{"compound": "a free-standing (-111) film of 8 cation layers cut from monoclinic (P21/c) Hf0.5Zr0.5O2", "system": "Hf and Zr in alternate planes, with 4 × (O replaced by 2 F) on each face per 44 Å² cell", "method": "one-shot HSE06 on r2SCAN+rVV10 orbitals and geometries", "remark": "not checked against measurements; the k-mesh can miss a band edge", "E_vac − E_CBM(bulk) averaged over both faces [eV]": 4.88}